crystal  symmetry  system  functional  remark  calculated band-gap energy [eV]  lab value
CdI2-type hafnium disulfide  -  under an applied pressure of 2 GPa  HSE06+D3  -  1.65  HfS2 (P-3m1) at ambient pressure: band gap = 2.0 eV (indirect)
CaZrSi2O7  C2  -  DSH  -  8.62  -
monoclinic yttrium scandium sulfide YSc3S6  Cm  -  DFT (LDA)  -  1.53  -
tetragonal barium platinum hydride Ba2PtH4  I4/mmm  in the Sr2PtH4 lattice  DFT-r2SCAN  -  2.05  -
monoclinic cesium strontium zinc sulfide Cs2SrZn2S4  C2/m  -  GW (G0W0 from r2SCAN)  -  4.00  -
orthorhombic intermetallic VRuPtPd  Pmmm  in the TaRuPtPd lattice  DFT-r2SCAN  -  0.00  -
rhombohedral zirconium tantalum carbide ZrTaC2  R-3m  -  DFT (LDA)  -  0.00  -
tetragonal Ca4AsSbO  I4mm  -  M05-2X  -  4.30  -
tetragonal ordered Ta0.75Nb0.25Rh  I4/mmm  -  HSE12s  -  0.00  -
tetragonal vanadium digermanide  I4/mmm  -  HSEsol  -  0.00  -
tetragonal magnesium antimonide MgSb2  I4122  -  DFT-HSE06  -  1.40  -
trigonal Sn2Mo2SSe7  P3m1  -  DFT-HSE06  -  0.00  -
monoclinic strontium orthogermanate  P21/m  -  r2SCAN+D3(BJ)-ATM  -  4.45  -
Ta2V2WMo  P4mm  on the lattice of Ta2V2WCr  DFT-PBEsol  -  0.00  -
tetragonal B2PAs  P-4m2  -  DD-r2SCANH  -  1.86  -
tetragonal Cu2SiO4  I-42d  -  DFT-HSE06  doubtful  2.51  -
InAl2AsP2  P3m1  -  DFT-HSE06  -  2.04  -
trigonal yttrium titanium nitride YTi2N3  P-3m1  in the YHf2N3 lattice  DFT-PBEsol  -  0.00  -
cubic gallium phosphide  -  -  CAM-B3LYP  -  5.02  band gap = 2.25 eV (zincblende, indirect)
trigonal intermetallic HfTi2In3  P-3m1  -  DFT (LDA)  -  0.00  -
Na2ScSbSe4  P2/m  -  DD-r2SCANH  -  2.05  -
rhombohedral CaZnSbH  R-3m  -  DFT-HSE06  -  1.05  -
trigonal TiPtS3Te  P3m1  -  DFT (LDA)  -  0.00  -
rhombohedral CrGeSTe  R-3m  -  DFT-HSE06  doubtful: it relaxed to a cell whose proportions differ from the given one's by over 8%  0.34  -
trigonal ordered PbGe0.5Si0.5  P3m1  in the Sn2GeSi lattice  DFT-HSE06  -  0.00  -
cubic Hf3N4  I-43d  +3% uniaxial strain along [110], other dimensions held  DFT-HSE06  -  1.96  unstrained Hf3N4 (cubic Th3P4 type, I-43d): band gap = 1.8 eV (nearly direct; spectroscopy combined with theory, soft X-ray spectroscopy)
monoclinic Sc2SnSiO7  Cm  in the Sc2SnGeO7 lattice  DFT-HSE06  -  5.61  -
trigonal lanthanum yttrium oxide  P3m1  periodic 3/3 multilayer  DFT-HSE06  -  5.42  -
monoclinic BAl2N3  Cc  (100)-plane biaxial strain: +2%  LMBJ  -  4.47  -
Ga3BN2P2  P-4m2  -  DFT-HSE06  -  1.09  -
RbNa2P  R-3m  -  DFT-r2SCAN  -  0.60  -
trigonal Al2NP  P3m1  (0001)-plane biaxial strain: -0.5%  r2SCAN+D3(BJ)  -  0.19  -